Simulation summary

Within rev-vdW-DF2, the reaction Pt(CH3)2(cod)* → Pt(cyclo[CH2CH2CHCHCH2CHCHCH])(CH3)2* + H* on Si-terminated PtSi(011) (axes b < a < c) (cod: 1,5-cyclooctadiene) (remark: this method puts whole depositions too far uphill) is found to have a reaction energy E_rxn, non-interacting separate adsorbates of -0.44 eV.

the reaction cyclo[CH2CH2CH2CHCH]* → cyclo[CH2CH2CHCHCH]* + H* on Si-terminated hexagonal MoSi2(10-11) was studied in RPBE//rev-vdW-DF2 (remark: not checked against measurements), where its reaction energy E_rxn, non-interacting separate adsorbates equals 0.94 eV.

Al(CH3O)I* → AlI* + CH3O* on Al-terminated Al3Ta(110) was studied in r²SCAN+rVV10//rev-vdW-DF2 (remark: this method puts whole depositions too far uphill; the surface itself rearranges), where its reaction energy E_rxn, non-interacting separate adsorbates equals 0.80 eV.

Within r²SCAN+rVV10, the reaction In(CH3)3(g) → In(CH3)2* + CH3* (dissociative adsorption; In(CH3)2 goes to the P atom and CH3 to the Ga atom) at the two atoms of one dimer (bare Ga and bare P) on bare GaP(001)(2×4) mixed-dimer surface (2.36 nm² slab cell) (remark: not checked against measurements) is found to have a reaction energy ΔE, separated reactants → product of -1.64 eV.

Within optB88-vdW//rev-vdW-DF2, splitting of CHOH* into co-products CH* and OH* on the (0001) face of cobalt (remark: not checked against measurements) is found to have a reaction energy E_rxn, non-interacting separate adsorbates of -1.11 eV.

Within RPBE//rev-vdW-DF2, the splitting of SiH2N(CH3)2* into N(CH3)2* and SiH2* on the C54-TiSi2(111) surface with silicon as the outermost layer (remark: not checked against measurements) is found to have a reaction energy E_rxn, non-interacting separate adsorbates of 0.37 eV.

Within r²SCAN+rVV10//rev-vdW-DF2, H atom transfer from adsorbed CH3N to the Al-terminated θ-CuAl2(001) surface, leaving CH2N* (remark: not checked against measurements) is found to have a reaction energy E_rxn, non-interacting separate adsorbates of 0.89 eV.

the reaction AlHF* → AlH* + F* on Ir(111) was studied in rev-vdW-DF2 (remark: this method puts whole depositions too far uphill; a bond is so stretched that an adsorbate may be little more than its pieces), where its reaction energy E_rxn, non-interacting separate adsorbates equals 2.45 eV.

the reaction TaCp(CO)2* → Ta(CO)2* + (Cp)* on Si-terminated TaSi2(10-12) was studied in r²SCAN+rVV10//rev-vdW-DF2 (remark: this method puts whole depositions too far uphill; the surface itself rearranges), where its reaction energy E_rxn, non-interacting separate adsorbates equals 1.12 eV.

Within ωB97M-V//r²SCAN+rVV10, the reaction Ru(dmbd)(CO)3 → Ru(dmbd)(CO)2* + CO (Ru(dmbd)(CO)3 = tricarbonyl(2,3-dimethylbutadiene)ruthenium) on methylated amorphous SiO2 with 2.8 Si-CH3/nm² and 1.4 OH/nm² (model of SiOCH) (lateral cell area: 1.45 nm²) (remark: not checked against measurements; one patch of a glass that a learned potential made; the slab may have a lower form) is found to have a reaction energy from the separated reactants to the adsorbed products of 0.41 eV, a reaction energy from the separated reactants to the separated products of 0.75 eV and a byproduct desorption energy, E_des of 0.33 eV.

the H-transfer step from adsorbed SiHF to the Mo(110) surface, SiHF* → SiF* + H* was studied in RPBE//rev-vdW-DF2 (remark: not checked against measurements), where its reaction energy E_rxn, non-interacting separate adsorbates equals -0.43 eV.

Within RPBE//rev-vdW-DF2, the reaction Mo((CH3)3CN)2(N(CH3)2)2* → Mo((CH3)3CN)(N(CH3)2)2* + (CH3)3CN* on Mo/N-terminated β-Mo2N(001) (remark: this method puts whole depositions too far uphill) is found to have a reaction energy E_rxn, non-interacting separate adsorbates of -0.31 eV.

Within PBE0-D3(BJ) on r²SCAN+rVV10 geometries, the reaction Si-OH + HF → Si-F + H2O of one molecule with one Si-OH bond in amorphous SiO2 with one OH group per six Si atoms (Si36O75H6 model) (average of 3 typical bonds) (remark: the same calculation in r2SCAN+rVV10 missed its lab check on reaction energies; the glass is a bond-switching model) is found to have an overall reaction energy from the separated molecule and glass to the reacted glass and gaseous by-product (negative if exothermic) of -0.25 eV.

the reaction Al(C2H5)2(acac)* → Al(C2H5)2* + acac* on Al/Sc-terminated Al3Sc(111) (acac: acetylacetonate) was studied in r²SCAN+rVV10//rev-vdW-DF2 (remark: this method puts whole depositions too far uphill), where its reaction energy E_rxn, non-interacting separate adsorbates equals -0.10 eV.

Within RPBE//r²SCAN+rVV10, the reaction Ge2H6(g) → GeH3* + GeH3* (dissociative adsorption; GeH3 goes to the Ge atom and GeH3 to the Si atom) at the two atoms of one dimer (bare Ge and bare Si) on otherwise H-covered Ge(001)-2×1 (2.56 nm² cell) (remark: not checked against measurements; other bonds change too; the product isn't quite the equation's) is found to have a reaction energy ΔE, separated reactants → product of -0.19 eV.

The reaction MoO2Cl2 → MoO2Cl* + Cl* (dissociative adsorption) on clean Cu(110) (1.08 nm² slab cell) was studied in RPBE//r²SCAN+rVV10 (remark: not checked against measurements; a structure isn't fully relaxed), where its energy of the product at the best site found, relative to the separated reactants equals -0.63 eV.

the surface reaction CH3CH* → CH3* + CH* on the Si termination of TiSi(210) indexed with b < c < a was studied in optB88-vdW//rev-vdW-DF2 (remark: not checked against measurements), where its reaction energy E_rxn, non-interacting separate adsorbates equals 0.55 eV.

The reaction WF5* → WF4* + F* (further dissociation; following WF6 → WF5* + F*; the grafted W is bonded to four W of the surface) on clean W(110) (1.13 nm² slab cell) was studied in RPBE//r²SCAN+rVV10 (remark: not checked against measurements), where its E_rxn equals -0.60 eV and its ΔEr (product at best site found) equals -0.60 eV.

the reaction Ru(CH2CHCHCH2)(PhEt)* + O* → Ru(CH2CHCCH2)(PhEt)* + OH* on Ru(10-15) (PhEt: ethylbenzene) was studied in rev-vdW-DF2 (remark: this method puts whole depositions too far uphill), where its reaction energy E_rxn, non-interacting separate adsorbates equals -1.05 eV.

Within PBE0-D3(BJ) on r²SCAN+rVV10 geometries, the reaction B-N + H2 → B-H + H-N of one molecule with one B-N bond in amorphous sp²-bonded BN (at one 1.51 Å bond picked for a low transition state and for a low product, with the attacked B bonded to 3 N, and the leaving N to 3 B at angles of 105° and 135° to the bond) (remark: the same calculation in r2SCAN+rVV10 missed its lab check on reaction energies; the glass is a bond-switching model) is found to have a ΔE_rxn (vs. free molecule + empty glass, negative = favourable) of -2.68 eV.

the F-loss step TiNF(a) → TiN(a) + F(a) on the N/Ti-terminated TiN(100) slab was studied in rev-vdW-DF2 (remark: this method puts whole depositions too far uphill), where its reaction energy E_rxn, non-interacting separate adsorbates equals 0.97 eV.

Within r²SCAN+rVV10//rev-vdW-DF2, AlHBr2* → AlBr2* + H* on the Al-terminated Al3Ti(110) surface (remark: this method puts whole depositions too far uphill) is found to have a reaction energy E_rxn, non-interacting separate adsorbates of 0.04 eV.

Within rev-vdW-DF2, the reaction Ni(iPr-dad)* → Ni(CH3CH(CH3)NCHCHNC(CH3)CH3)* + H* on Al/Ni-terminated NiAl(110) (iPr-dad: 1,4-diisopropyl-1,4-diazabutadiene) (remark: this method puts whole depositions too far uphill) is found to have a reaction energy E_rxn, non-interacting separate adsorbates of 0.14 eV.

The reaction SiH2Cl* + H* → SiH2* + HCl(g) (elimination from an adsorbed fragment; the group's Cl leaves with the other site's H, and its Si atom bonds to that site) at an atom of a step's edge and the lower terrace's nearest (Si-SiH2Cl and C-H) on stepped 4H-SiC(000-1) surface with bilayer steps, H-terminated except at the reaction site (2.62 nm² slab cell) was studied in ωB97M-V//r²SCAN+rVV10 with a CCSD(T) cluster correction (remark: not checked against measurements), where its net reaction energy to the desorbed, separated products equals 1.74 eV, its ΔE_rxn (adsorbed products, before desorption) equals 1.47 eV and its E_des (product) equals 0.27 eV.